Calculated properties

We ran DFT (r2SCAN) on RbCoH4 [C2/m] and found that its electron mass (at 5° from c) is 0.52 m_e, its electron mass (along b) is 4.5 m_e and its electron mass (at 5° from the normal to the bc plane) is 8.1 m_e. We ran DFT (r2SCAN) on monoclinic Pt2BaSb2 [C2/m] and found that its nearest neighbours (Pt–Sb) is 2.71 Å and its nearest neighbours (Ba–Pt) is 3.37 Å. We ran DFT (r2SCAN) on orthorhombic ZnZr2Y [Immm] and found that its absorption of a small sphere in water (400 to 700 nm) is 14 μm²/μm³ and its absorption of a small sphere in water (700 to 1350 nm) is 4.7 μm²/μm³. When monoclinic C15H14O5 [P21] is calculated with r²SCAN+rVV10, the volume is 9.7 Å³/atom. When rhombohedral CaPdC2O6 [R-3] is calculated with DFT (r2SCAN), the mean Bader charge (Ca) is 1.67 e, the mean Bader charge (Pd) is 1.19 e, the mean Bader charge (C) is 2.37 e and the mean Bader charge (O) is -1.27 e. When hexagonal Al9Fe2La [P6/mmm] is calculated with DFT (r2SCAN), the resistivity times mean free path along worst axis is 110 ×10⁻¹⁶ Ω m². When rhombohedral Zn17Nd2 [R-3m] is calculated with DFT (r2SCAN), the absorption of a small sphere in water (400 to 700 nm) is 8.7 μm²/μm³ and the absorption of a small sphere in water (700 to 1350 nm) is 4.2 μm²/μm³. When orthorhombic PuAgKS3 [Cmcm] is calculated with r²SCAN+rVV10, the energy above hull is 0.0 meV/atom, the cohesive energy is 4.24 eV/atom, the density is 5.54 g/cm³ and the formation energy with spin-orbit coupling is -1.408 eV/atom. When monoclinic Li4MnV3P4O16 [Pm] is calculated with r²SCAN+U, the hole mass (along b) is 5.0 m_e. We ran r²SCAN+U on trigonal NaNiS2O8 [P-3] and found that its largest spin moment within a sphere is 1.40 μB. We ran DFT (r2SCAN) on TiMo2 [Fmmm] and found that its energy of formation is -0.06 eV/atom. When tetragonal AgCuY4 [P4/mmm] is calculated with DFT (r2SCAN), the permittivity at 633 nm (ε1) is -3.6 and the permittivity at 633 nm (ε2) is 12. When tetragonal SnRhSbO6 [P42nm] is calculated with r²SCAN with spin–orbit coupling, the valence spin splitting is 9 meV, the valence spin splitting coefficient α is 0.08 eV Å and the conduction spin splitting is 0.00 meV. We ran DFT (r2SCAN) on CoP [Pnma] and found that its site moments (Co) is 0.31 μB. We ran r²SCAN+rVV10 on rhombohedral MgNa3K3Br8 [R-3m] and found that its energy above hull is 24 meV/atom, its cohesive energy is 3.16 eV/atom and its density is 3.03 g/cm³. When orthorhombic Li2CsBr2Cl [Cmcm] is calculated with r²SCAN+rVV10, the field gradient Vzz (Cs) is 3.93 ×10²¹ V/m², the field gradient's asymmetry (Cs) is 0.26, the quadrupole coupling size (Cs) is 0.326 MHz, the highest NQR line (Cs) is 0.069 MHz, the field gradient Vzz (Li) is 0.061 ×10²¹ V/m² and the field gradient's asymmetry (Li) is 0.59.